First-principles data

α-AlF3(01-12) at its sixfold site, reaction Al(acnac)* + 2 F* → Al vacancy + AlF2(acnac)(g) (acnac = 4-iminopent-2-en-2-olate) at a top Al atom (originally bonded to 6 F), 1.92 nm² cell by RPBE//r²SCAN+rVV10 (remark: not checked against measurements) -> E_des of the etch product 2.28 eV
HfF4(100) with one added HfF4 unit, reaction Hf(OCH3)2* + 2 F* → HfF2(OCH3)2(g) at the added Hf atom (originally bonded to 6 F), 1.52 nm² cell by HSE06-D3(BJ)//r²SCAN+rVV10 (remark: not checked against measurements) -> E_des of the etch product 2.25 eV
AgCl(100), reaction Ag(PMe3)* + Cl* → Ag vacancy + AgCl(PMe3)(g) at a top Ag atom (originally bonded to 4 Cl), 1.81 nm² cell by rev-vdW-DF2//r²SCAN+rVV10 (remark: not checked against measurements; the whole slab distorted, so it may not be the real surface) -> E_des of the etch product 1.75 eV
GaF₃(011̄2) at its fivefold site, reaction Ga(dmae)2* + F* → Ga vacancy + GaF(dmae)2(g) (dmae = 2-dimethylaminoethoxide) at a top Ga atom (originally bonded to 5 F), 2.01 nm² surface cell by ωB97M-V//r²SCAN+rVV10 (remark: not checked against measurements; a state may be metastable) -> E_des of the etch product 5.84 eV
fluorinated alpha-Al₂O₃(0001), 10.2 F/nm², reaction Al(THF)2* + 3 F* → Al vacancy + AlF3(THF)2(g) at a top Al atom (originally bonded to 3 F and 3 O), restructured surface, 1.37 nm² supercell by r²SCAN+rVV10 (remark: not checked against measurements; a state may be metastable; the surface has many rebuilt forms, and lower ones may exist) -> E_des of the etch product 5.00 eV
bare β-Ga2O3(010), reaction Ga(dmae)3* + 3 H* (on O) → Ga vacancy holding 3 H + Ga(dmae)3(g) (dmae = 2-dimethylaminoethoxide) at a top Ga atom (originally bonded to 3 O), 1.37 nm² cell by r²SCAN+rVV10 (remark: not checked against measurements; a state may be metastable; crowded by its periodic images; the surface is metastable, as it has a lower form) -> E_des of the etch product 5.31 eV
CuCl2(001), reaction Cu(NMe2)* + Cl* → Cu vacancy + CuCl(NMe2)(g) at a top Cu atom (originally bonded to 4 Cl), 1.67 nm² cell by HSE06-D3(BJ)//r²SCAN+rVV10 (remark: not checked against measurements; a lower magnetic state may exist; its electronic state is in doubt) -> E_des of the etch product 2.80 eV
F-covered monoclinic ZrO₂(1̄11), 18.0 F atoms/nm², reaction Zr(OiPr)4* → Zr vacancy + Zr(OiPr)4(g) at a top Zr atom (originally bonded to 6 F; already out on the surface, 6.4 Å from its lattice site), restructured surface, 1.33 nm² supercell by RPBE//r²SCAN+rVV10 (remark: not checked against measurements; includes a rearrangement of the surface; the surface has many rebuilt forms, and lower ones may exist; the surface is metastable, as it has a lower form) -> E_des of the etch product -0.24 eV